Simulation summary

## ferroelectric orthorhombic hafnium dioxide, pair made of Sr substituting for Hf and a H interstitial defect (Sr(Hf)–H(i)), charge 0, spin 1/2, about C1 symmetry, nucleus: O with 1 O at 2.06 Å and 4 Hf at 2.18 to 2.32 Å, 2.06 Å from the atom with the most spin
r2SCAN on HSE06 geometries results
remark: this charge is never the stable one; the electron may be partly the host's own; in a test radical the isotropic part was over 25% off the all-electron value
isotropic ¹⁷O hyperfine coupling a: -92.3 MHz
axial ¹⁷O hyperfine coupling b (A∥ = a + 2b): -59.1 MHz